Calculated properties

Calculations on Rb3Nb(O2)4 (rubidium tetraperoxoniobate) (I-42m) with r²SCAN yield a self-trapped hole (STH) level above Ev of 2.55 eV, a self-trapped hole (STH) binding energy of 1.18 eV and an energy level above the VBM of a hole self-trapped on O of 2.55 eV.